Simulation summary

Crystal	Space group	Functional	Remark	E_f [eV atom⁻¹]
MnPt2Ni2	C2/m	SevenNet-0 (machine-learned potential)	not the ground state	-0.2
TaRh2Zn	I4/mmm	DFT-LDA	doubtful: it includes the strain energy of another functional's geometry	-0.6
Cu3Ir	I4/mmm	PET-MAD-S 1.6 (machine-learned potential)	-	0.1
Ba2CaB2Te2Se4	P-1	GGA-PBEsol	-	-1.0